Computed values

At the PBEsol level, Si: the Si(001) surface with 1 B, 2 P and 2 H added, and 2 Si removed, structure 6528b0 shows an energy change from the start of -1.93 eV.